Computed values

MACE-MPA-0 (machine-learned potential) predicts that the (110) surface plane of AlCuNi (I4mm, no. 107) (12.3 Å film) has a specific surface energy of 1.41 J/m². PBE predicts that Sn at the Sb position in CuPt-ordered GaAs₀.₅Sb₀.₅ (R3m, no. 160) (25% Sn) has an a of 4.207 angstrom, a lattice constant c of 21.09 angstrom, a ⟨d⟩ from the doped site to its 4 NNs of 2.623 angstrom and a relative change in volume per atom of -0.099 %. LDA predicts that a neutral Ga vacancy (next to 4 P) in Ga₃P₂As (I4̄m2, no. 119) (30-atom cell) (remark: doubtful: the moment doesn't fit the electron count, so bands are partly filled on this k-mesh) has a total spin moment ms of the cell of 0.877 μB and a maximum local spin moment of 0.052 μB. PBE gives Sn2GeSiO8 (P-1) (remark: doubtful: it includes the strain energy of another functional's geometry) a mixing energy relative to Ge₃SiO₈ and Sn₃SiO₈ in the C2/m structure of 11.75 meV per atom. MACE-MPA-0 (machine-learned potential) predicts that Li₃NaCs₄Si₂O₈ (P1, no. 1) has a ΔHf of -2.23 eV per atom. PBE gives Mo₄Nb₃ (C2/m, no. 12) a min. internuclear distance of 2.737 angstrom. PBEsol predicts that the (001) surface of rock-salt ScN (Fm-3m) (6.8 Å film) has an E_vac − E_VBM of 3.60 eV. r2SCAN gives Ga at the Al position in AlV (P4/mmm, no. 123) (25% Ga) a DOS within ~0.4 eV of EF of 0.659 states/eV per atom.